Computed values

SiH(CH3)3/Ru(0001) was studied in detailed balance with unit sticking on optB88-vdW//rev-vdW-DF2 (remark: the same calculation in rev-vdW-DF2 missed its lab check on binding energies), where its lg(k_des/s⁻¹) at T = 200 °C equals 10.3, its lg(k_des/s⁻¹) at T = 300 °C equals 11.1 and its lg(k_des/s⁻¹) at T = 400 °C equals 11.6.